Simulation summary

## amorphous SiO2 with 4.1 OH/nm², MoOCl4 adsorbed on a full inhibitor layer of acetic acid (bound by AcOH + OH* → C2H3O2* + H2O; 3.4 per nm²), 1.45 nm² surface unit cell
r2SCAN+rVV10 results
remark: one patch of a glass that a learned potential made; the slab has a lower form
minimum Mo(molecule)–O(inhibitor) distance: 2.30 Å
Mo height of the precursor above the pristine layer's top heavy atom: 0.1 Å
Bader net charge of the adsorbate: -0.05 e